First-principles data

Pb3Zn2SeSTe3 (Cm) was studied in MACE-MPA-0 (machine-learned potential), where its Voigt–Reuss–Hill shear modulus equals 7.23 GPa, its VRH-averaged elastic modulus E equals 19.06 GPa, its highest Γ-point phonon frequency of the simulation cell equals 285.0 cm⁻¹, its excess enthalpy over a mechanical mixture of Cm Pb$_3$Zn$_2$S$_2$Te$_3$ and Cm Pb$_3$Zn$_2$Se$_2$Te$_3$ equals -1.483 meV per atom, its polycrystalline Poisson's ratio ν (Hill average) equals 0.318 and its polycrystalline longitudinal sound velocity equals 2.087 km/s.